First-principles data

Crystal & System & Method & Result \\
\hline
third transition state in the aqueous cleavage of the Si-O bond of Si(NH2)(OH)2-OSiH3 (a cluster model of silicon oxynitride) by water (helped by H3PO4) & 3 further explicit waters, etchant at 1 mol/L, associative path; at this point: H transfer & B3LYP-D4/C-PCM & Si(central)–O(leaving) bond length 1.850 angstrom; modulus of the imaginary frequency ωi 441 cm^-1 \\
third intermediate in the aqueous cleavage of the Si-O bond of Si(OH)2-O in the ring Si(OH)2O(SiH2O)4 (a cluster model of SiO2) by HF with H3O⁺ & 3 further explicit waters, etchant at 1 mol/L, its parts already together, associative path; at this point: adduct & B3LYP-D4/C-PCM & Si(central)–O(leaving) bond length 1.898 angstrom; internuclear separation R(Si–F) of the new bond 1.690 angstrom; angle between the newly formed bond and the leaving-group bond 178 degrees \\
second intermediate in the aqueous cleavage of the Si-O bond of Si(OSiH3)F2-OSiH3 (a cluster model of SiO2) by HF with H3O⁺ & 3 further explicit waters, etchant at 1 mol/L, its parts already together, associative path; at this point: adduct & B3LYP-D4/C-PCM & Si(central)–O(leaving) bond length 1.842 angstrom \\
the second intermediate in the aqueous cleavage of the Si-O bond of Si(CH2SiH3)(OH)2-OSiH3 (a cluster model of a low-k film or a silane's monolayer) by HF & 3 further explicit waters, etchant at 1 mol/L, associative path; at this point: adduct & B3LYP-D4/C-PCM & Si(central)–O(leaving) bond length 1.974 angstrom; internuclear separation R(Si–F) of the new bond 1.703 angstrom; angle between the newly formed bond and the leaving-group bond 174 degrees \\